## near-interface O_N in the SiO2/Si3N4 system, 0.5 Å into the amorphous Si3N4 from interface 2, at a site bonded to 3 Si
TASK results
remark: one site in one model; the same calculation in HSE06 missed its lab check
effective electron correlation energy, U_eff, of the defect in charge state 0: 0.53 eV

## interstitial O atom close to the interface between SiO2 and 4H-SiC(1-100), 0.0 Å into the 4H-SiC from interface 2, bonded to 1 C + 1 Si at charge +1, bonded to 2 Si at charge -2
r²SCAN results
remark: one site in one model; its rebonding leaves an atom further out short of a bond; its depth differs with its charge; the same calculation in HSE06 missed its lab check
effective electron correlation energy, U_eff, of the defect in charge state 0: 2.54 eV

## a Ga vacancy near the interface of SiO2 on GaN(1-100), 3.4 Å into the GaN from interface 2, at a site bonded to 4 N
TASK results
remark: one site in one model; a broken-symmetry spin state; the same calculation in HSE06 missed its lab check
effective electron correlation energy, U_eff, of the defect in charge state 0: 0.91 eV

## interstitial H near the interface of amorphous SiO2 on monolayer MoS2, 0.4 Å into the monolayer MoS2 from interface 1, bonded to 1 O at charge +1, bonded to 1 S at charge -1
HSE06+D3(BJ) results
remark: one site in one model; includes a wider rearrangement of the stack; its depth differs with its charge; this method missed its lab check
effective electron correlation energy, U_eff, of the defect in charge state 0: -0.02 eV

## a Si vacancy near the interface of Si4O5N2 on Si(001), 1.0 Å into the Si from interface 1, at a site bonded to 1 O + 3 Si
HSE results
remark: one site in one model; a nearby site is lower; a lower state of another sort isn't counted; not converged with the cell's size; this method missed its lab check
effective electron correlation energy, U_eff, of the defect in charge state -1: 0.08 eV

## an O vacancy near the interface of amorphous Al2O3 on ZnO(11-20), 4.2 Å into the amorphous Al2O3 from interface 2, at a site bonded to 3 Al
HISS results
remark: one site in one model; not converged with the cell's size; a lower structure may be missing; the same calculation in HSE06 missed its lab check
effective electron correlation energy, U_eff, of the defect in charge state +1: -2.83 eV

## Ge vacancy near the interface of pseudomorphic Si on Si0.75Ge0.25(001), 7.5 Å into the Si0.75Ge0.25 from interface 1, at a site bonded to 2 Ge + 2 Si
HISS results
remark: one site in one model; a nearby site is lower; a lower state of another sort isn't counted; includes a wider rearrangement of the stack; the same calculation in HSE06 missed its lab check
effective electron correlation energy, U_eff, of the defect in charge state -1: 0.41 eV

## V_O near the GeO2/Ge(001) interface, 4.8 Å into the amorphous GeO2 from interface 1, at a site bonded to 2 Ge
HISS results
remark: one site in one model; the same calculation in HSE06 missed its lab check
effective electron correlation energy, U_eff, of the defect in charge state 0: 1.84 eV

## missing As atom near the interface of an Al2O3 film on In0.5Ga0.5As(110), 9.1 Å into the In0.5Ga0.5As from interface 2, the lower (110) face of In0.5Ga0.5As against Al2O3, at a site bonded to 2 Ga + 2 In
HSE results
remark: one site in one model; this method missed its lab check
effective electron correlation energy, U_eff, of the defect in charge state +2: -0.60 eV
effective electron correlation energy, U_eff, of the defect in charge state +1: 1.35 eV
effective electron correlation energy, U_eff, of the defect in charge state 0: -0.31 eV
effective electron correlation energy, U_eff, of the defect in charge state -1: 0.70 eV

## an Al vacancy near the interface of Al2O3 on Al0.25Ga0.75N(0001), 6.0 Å into the Al0.25Ga0.75N from interface 1, the Ga face, (0001), of Al0.25Ga0.75N against Al2O3, at a site bonded to 4 N
HISS results
remark: one site in one model; the defect moves or rebonds away from this site; the same calculation in HSE06 missed its lab check
effective electron correlation energy, U_eff, of the defect in charge state +3: 0.84 eV

## near-interface V_Ga, fully strained (pseudomorphic) Al0.25Ga0.75N on GaN(0001), 4.2 Å into the GaN from interface 2, the N face, (000-1), of GaN against Al0.25Ga0.75N, at a site bonded to 4 N
TASK results
remark: one site in one model; a broken-symmetry spin state; the same calculation in HSE06 missed its lab check
effective electron correlation energy, U_eff, of the defect in charge state 0: 0.81 eV

## Hf on Si's site near the interface of HfO2 on Si(001), 8.1 Å into the Si from interface 2, the lower (001) face of Si against HfO2, at a site bonded to 4 Si
r²SCAN results
remark: one site in one model; includes a wider rearrangement of the stack; its depth differs with its charge
effective electron correlation energy, U_eff, of the defect in charge state +1: -0.44 eV
effective electron correlation energy, U_eff, of the defect in charge state 0: 2.08 eV

## a Si vacancy near the interface of Si3N4 on Si(001), 5.4 Å into the Si from interface 1, at a site bonded to 4 Si
HISS results
remark: one site in one model; the same calculation in HSE06 missed its lab check
effective electron correlation energy, U_eff, of the defect in charge state +1: 0.10 eV
effective electron correlation energy, U_eff, of the defect in charge state 0: 1.05 eV
effective electron correlation energy, U_eff, of the defect in charge state -1: 0.31 eV

## near-interface V_Ga, fully strained (pseudomorphic) Al0.5Ga0.5N on GaN(0001), 4.1 Å into the Al0.5Ga0.5N from interface 1, the Ga face, (0001), of GaN against Al0.5Ga0.5N, at a site bonded to 4 N
HSE results
remark: one site in one model; this method missed its lab check
effective electron correlation energy, U_eff, of the defect in charge state -1: 0.41 eV
effective electron correlation energy, U_eff, of the defect in charge state -2: 0.35 eV

## H_i near the m-HfO2(001)/a-SiO2 interface, 0.2 Å into the amorphous SiO2 from interface 2, bonded to 1 O at charge +2, bonded to 1 Hf + 1 Si at charge -1
r²SCAN results
remark: one site in one model; includes a wider rearrangement of the stack; its rebonding leaves an atom further out short of a bond; the H stays a proton, with its electrons on the stack's own atoms; the same calculation in HSE06 missed its lab check
effective electron correlation energy, U_eff, of the defect in charge state +1: 4.83 eV
effective electron correlation energy, U_eff, of the defect in charge state 0: -1.07 eV

## an O vacancy near the interface of amorphous La2O3 on amorphous HfO2, 0.5 Å into the amorphous HfO2 from interface 1, at a site bonded to 2 Hf + 2 La
TASK results
remark: one site in one model; the same calculation in HSE06 missed its lab check
effective electron correlation energy, U_eff, of the defect in charge state 0: 0.38 eV
effective electron correlation energy, U_eff, of the defect in charge state -1: 0.37 eV

## silicon vacancy (V_Si) near the interface of SiO2 with (001)-oriented Si0.75Ge0.25 coherently strained to silicon, 7.8 Å into the Si0.75Ge0.25 from interface 1, at a site bonded to 1 Ge + 3 Si
TASK results
remark: one site in one model; the same calculation in HSE06 missed its lab check
effective electron correlation energy, U_eff, of the defect in charge state +1: 0.28 eV
effective electron correlation energy, U_eff, of the defect in charge state 0: 0.55 eV
effective electron correlation energy, U_eff, of the defect in charge state -1: 0.31 eV

## missing arsenic atom near the interface of In0.5Ga0.5P coherently grown on GaAs(001), 4.9 Å into the GaAs from interface 1, at a site bonded to 4 Ga
HSE results
remark: one site in one model; the defect moves or rebonds away from this site; not converged with the cell's size; this method missed its lab check
effective electron correlation energy, U_eff, of the defect in charge state -1: 0.52 eV
effective electron correlation energy, U_eff, of the defect in charge state -2: -0.45 eV

## N vacancy near the interface of SiO2 deposited on the polar faces of Al0.25Ga0.75N, 3.9 Å into the Al0.25Ga0.75N from interface 1, the metal face, (0001), of Al0.25Ga0.75N against SiO2, at a site bonded to 2 Al + 2 Ga
HISS results
remark: one site in one model; includes a wider rearrangement of the stack; the same calculation in HSE06 missed its lab check
effective electron correlation energy, U_eff, of the defect in charge state +1: 2.81 eV
effective electron correlation energy, U_eff, of the defect in charge state 0: 0.05 eV

## O_i near the interfaces of the HfO2/SiO2/Si(001) stack, 0.8 Å into the Si from interface 1, the upper (001) face of Si against SiO2, bonded to 2 Si at charge 0, bonded to 2 Si at charge -2
HISS results
remark: one site in one model; the defect moves or rebonds away from this site; not converged with the cell's size; its depth differs with its charge; the same calculation in HSE06 missed its lab check
effective electron correlation energy, U_eff, of the defect in charge state -1: -9.53 eV

## V_O near the Al2O3/Ge(001) interface, 6.0 Å into the amorphous Al2O3 from interface 2, the lower (001) face of Ge against Al2O3, at a site bonded to 3 Al
TASK results
remark: one site in one model; includes a wider rearrangement of the stack; not converged with the cell's size; a lower structure may be missing; the same calculation in HSE06 missed its lab check
effective electron correlation energy, U_eff, of the defect in charge state +1: 0.06 eV

## V_O near the SiO2/Si(110) interface, 3.4 Å into the amorphous SiO2 from interface 2, at a site bonded to 2 Si
HSE results
remark: one site in one model; the carrier is trapped on other atoms nearby; its rebonding leaves an atom further out short of a bond; this method missed its lab check
effective electron correlation energy, U_eff, of the defect in charge state +1: -1.23 eV

## Si on Hf's site near the interface of orthorhombic Hf0.5Zr0.5O2(100) on amorphous SiO2, 4.5 Å into the orthorhombic Hf0.5Zr0.5O2 from interface 1, at a site bonded to 7 O
TASK results
remark: one site in one model; the same calculation in HSE06 missed its lab check
effective electron correlation energy, U_eff, of the defect in charge state -1: -0.14 eV

## N_O defect near the interface between amorphous Al2O3 and the amorphous InGa3Zn2O8 beneath it, 0.2 Å into the amorphous InGa3Zn2O8 from interface 1, at a site bonded to 1 Al + 1 Ga + 1 Zn
TASK results
remark: one site in one model; a nearby site is lower; a lower state of another sort isn't counted; includes a wider rearrangement of the stack; not converged with the cell's size; an unsure charge correction; its depth differs with its charge; the same calculation in HSE06 missed its lab check
effective electron correlation energy, U_eff, of the defect in charge state +4: 0.63 eV